Crystal & Space group & Functional & Volume [Å³ per atom] \\
\hline
trigonal BaGeReO6 & P312, trigonal & DFT-r2SCAN & 14.5 \\